Computed values

| crystal | case | method | plasma energy of the free electrons [eV] |
|---|---|---|---|
| rhombohedral trinickel carbide | wavelength: 633, thickness: 10 | PBEsol, from the optical spectrum | 3.70 |